When a neutral carbon vacancy defect (VC) (site 2 of 2) in C3 Hf6 N4 Zr1 in C2/m (42-atom supercell, elemental reference states) is calculated with r2SCAN+SOC (remark: doubtful: it includes the strain energy of another functional's geometry), the ΔEf is 1.83 eV.

When a neutral platinum vacancy defect (VPt) (site 4 of 5) in Fe1 Mo1 Pt14 in P4/mmm (32-atom supercell, elemental reference states) is calculated with PET-OMat-S (machine-learned potential), the ΔEf is 1.21 eV.

When a neutral germanium vacancy defect (VGe) in Ge1 La2 S5 in Pbam (32-atom supercell, elemental reference states) is calculated with r2SCAN+rVV10, the ΔEf is 2.87 eV.

We ran PET-OMAD-S (machine-learned potential) on a neutral hafnium vacancy defect (VHf) in Hf1 Pd6 Ta1 in P6₃/mmc (48-atom supercell, elemental reference states) and found that its ΔEf is 2.77 eV.